When the platinum silicide Pt₂Si in I4/mmm is calculated with RPBE (remark: not checked against measurements), the (ħω_p,a)² is 34.8 eV² and the ħ²ω_p² (Drude, E ∥ c) is 79.4 eV².
When an inhibitor layer of phenol (bound by phenol → C6H5O* + H*, opening a bond of the surface) on methylated amorphous SiO2 (a model of SiOCH), with 2.8 Si-CH3 and 1.4 OH per nm² (1.45 nm² cell) is calculated with ωB97M-V//r2SCAN+rVV10 (remark: r2SCAN+rVV10 missed its lab check on layers' densities and losses; one patch of a glass that a learned potential made; the slab may have a lower form; this layer may not form), the saturated surface coverage, with filling stopped when sites run out or the energy gain per further molecule is more than 0.5 eV below that of the first is 3.4 molecules per nm².